First-principles data

DFT-r2SCAN predicts that Sc6Fe2Ag (Immm) has a magnetic moment per atom of 0.07 μ_B/atom.

DFT-r2SCAN predicts that CsLi6IrO6 (R-3m) has a magnetic moment per atom of 0.00 μ_B/atom.

DFT-r2SCAN predicts that VNi7Sb2As2 (I4/mmm) has a magnetic moment per atom of 0.07 μ_B/atom.

DFT-r2SCAN predicts that NiPd2Pt5 (I4/mmm) has a magnetic moment per atom of 0.28 μ_B/atom.

DFT-r2SCAN predicts that GdNiSi2 (Cmcm) has a magnetic moment per atom of 0.00 μ_B/atom.

DFT-r2SCAN gives Li4PaU3S8 (R-3m) a magnetic moment per atom of 0.00 μ_B/atom.

r²SCAN+rVV10 predicts that Cs2ScPuBr6 (Fm-3m) has a magnetic moment per atom of 0.70 μ_B/atom.

r²SCAN+U gives ZnVAs2O7 (P21/c) a magnetic moment per atom of 0.09 μ_B/atom.

r²SCAN+U gives Na6CuF8 (I4/mmm) a magnetic moment per atom of 0.07 μ_B/atom.

DFT-r2SCAN gives Y3Co3Cu (Cmcm) a magnetic moment per atom of 0.00 μ_B/atom.

DFT-r2SCAN predicts that BaCr2H6 (Cmmm) has a magnetic moment per atom of 0.00 μ_B/atom.

DFT-r2SCAN gives Ti5Co4Ni (P4/mmm) a magnetic moment per atom of 0.00 μ_B/atom.

DFT-r2SCAN predicts that ScZrF6 (Fm-3m) has a magnetic moment per atom of 0.12 μ_B/atom.

r²SCAN+rVV10 predicts that NpPuBr5 (P21/m) has a magnetic moment per atom of 1.43 μ_B/atom.

r²SCAN+rVV10 gives RaNpS3 (Pnma) a magnetic moment per atom of 0.60 μ_B/atom.

r²SCAN+U gives Na10Co4O9 (P-1) a magnetic moment per atom of 0.00 μ_B/atom.